With r²SCAN+D4, we obtain for ordered CdS0.6Se0.4 [#44] (remark: doubtful: it includes the strain energy of another functional's geometry) an E_f of -0.8 eV atom⁻¹.
With rev-vdW-DF2, we obtain for PtSnS2Te2 [#156] (remark: doubtful: it includes the strain energy of another functional's geometry) an E_f of -0.3 eV atom⁻¹.
Calculations on the Ta2Ti (110) surface [#139] (13.9 Å film) with EAM (force field) yield a surface energy γ of 1.8 J/m^2.
Calculations on the Zn2Pt3V (101) surface [#123] (10.7 Å film) with hybrid DFT (HSE06) yield a computed band-gap energy of 0.0 eV.
Calculations on the Pd2Pt2Co (110) surface [#139] (3.8 Å film) with AM05 yield a work function of 5.2 eV.
Calculations on the point defect V_S⁰ (site 2 of 3) in SnZrS3Te [#156] (24-atom cell, from the pure elements) with r²SCAN+D3(BJ) yield an energy of formation of 2.1 eV.
Calculations on As substituting for Al (site 3 of 3) in FeAl6 [Cmcm] (1 in 24) with TM (remark: doubtful: it includes the strain energy of another functional's geometry) yield a substitution energy of 0.9 eV.
Calculations on the ZnTi6Te2 (10-10) surface [#189] (12.2 Å film) with hybrid DFT (HSE06) yield a work function of 3.6 eV.
With PET-OMAD-S (machine-learned potential), we obtain for PtSbTe [#198] an E_f of -0.4 eV atom⁻¹.
Calculations on the ordered Ta0.25Nb0.75O2 (001) surface [#71] (7.0 Å film) with DFT-PBEsol yield a surface energy γ of 1.1 J/m^2.
Calculations on Co8Zr3Sc [#160] with hybrid DFT (HSE06) yield a density of states within about 0.4 eV of the Fermi energy of 0.779 states/eV per atom.
With DFT-PBEsol, we obtain for Tl4HgS2 [#2] (remark: doubtful: it relaxed to a cell whose proportions differ from the given one's by over 8%; without LO-TO splitting) a top zone-centre optical mode of 202 cm^-1.
Calculations on a neutral H interstitial in In5Al2N2P5 [Imm2] (28-atom cell, from the pure elements) with DFT-PBEsol yield an energy of formation of 1.3 eV.
Calculations on MgCa2AsSb [#36] with r²SCAN+D3(BJ) yield a conduction-band effective mass of 0.33 mₑ.
Calculations on AgCuPd2Ni2 [#2] with DFT (LDA) yield a density of states within about 0.4 eV of the Fermi energy of 1.382 states/eV per atom, a spin polarization near E_F of -42.86 % and a maximum local spin moment of 0.536 μ_B.
With PBEsol+DMFT, we obtain for the (100) surface of Co4Ni [C2/m] (10.6 Å film) a maximum long-time d-shell magnetic moment in the paramagnetic phase of 1.384 μ_B, a max. instantaneous d moment of 1.801 μ_B and a quasiparticle mass enhancement of 2.685.
With HSE06+D3, we obtain for a two-dimensional (2D) nanosheet of Zr3S2Se3Te [#8] (2 layers) a ⟨d_NN⟩ of 2.626 Å, a height difference Δz between the highest and lowest atoms of 9.905 Å and an average layer-to-layer distance of 6.441 Å.
Calculations on the BiInAg (110) surface [#216] (7.2 Å film) with hybrid DFT (HSE06) (remark: doubtful) yield a density of states within about 0.2 eV of the Fermi energy of 0.442 states/eV per atom.
With DFT-PBEsol, we obtain for the (110) surface of HfRu2Ge [Fm-3m] (6.6 Å film) a work function of 4.3 eV.
Calculations on the point defect Te_Se (site 1 of 3) in Cu3SbSe4 [#31] (1 in 16) with DFT-PBEsol yield a density of states within about 0.4 eV of the Fermi energy of 0.441 states/eV per atom.
With DFT (r2SCAN), we obtain for the point defect Hf_Zr in ZrLi2K2Te4 [#5] (1 in 4) a computed largest energy gap near the Fermi level of 1.837 eV and a computed gap between the highest occupied and lowest unoccupied levels of 1.837 eV.
Calculations on the (100) surface of Li2HgHF6 [C2/m] (8.4 Å film) with hybrid DFT (HSE06) (remark: doubtful: it includes the strain energy of another functional's geometry) yield a surface energy γ of 0.1 J/m^2.
Calculations on InNi2Sc [#225] with DFT (r2SCAN) yield a density of states within about 0.4 eV of the Fermi energy of 0.642 states/eV per atom.
Calculations on the RhCa2 (101) surface [#140] (4.6 Å film) with r²SCAN+SOC yield a density of states within about 0.2 eV of the Fermi energy of 0.600 states/eV per atom.